Formula	Symmetry	Case	Functional	Remark	Specific surface energy [J/m2]
Mg3S2Se	Cc	(010) surface, 6.1 Å film	HSE06	-	0.57
(10-10)-oriented Ca6Ba surface	R-3	thickness t = 14.2 Å	r2SCAN	doubtful: it includes the strain energy of another functional's geometry	0.48
(010)-oriented ZnCd2Se3 surface	Imm2	thickness t = 6.3 Å	r2SCAN+D3(BJ)-ATM	-	0.51
(010)-oriented CdNa6Ge2 surface	C2/m	thickness t = 7.8 Å	r2SCAN	-	0.49